According to rev-vdW-DF2, solid Cr(C6H7N)(CO)3 (C6H7N has SMILES Nc1ccccc1) (molecular crystal, space group P-1, 2 formula units per primitive cell) has a mean Cr-C bond length of 2.109 angstrom, a shortest intermolecular O···H distance of 2.10 angstrom, a shortest intermolecular C···C distance of 3.17 angstrom, a shortest intermolecular C···H distance of 2.71 angstrom and a shortest intermolecular Cr···C distance of 4.38 angstrom.